formula & space group & case & theory & result \\
\hline
Ga2Al2N3As & Pm & - & WC & density of electronic states g(E) within roughly 0.2 eV on either side of the Fermi level 0.054 states/eV per atom \\
NbV3O8 & Cmmm & [001], [100] shear strain component = +2.25% & PBE & ⟨dNN⟩ 1.948 Å; minimum first-shell distance around V 1.912 Å; largest V–ligand distance in the first coordination shell 2.010 Å \\